At the PBEsol level, PtPd3 intermetallic (Cmmm) shows a cell volume per atom of 14.6 Å^3/atom.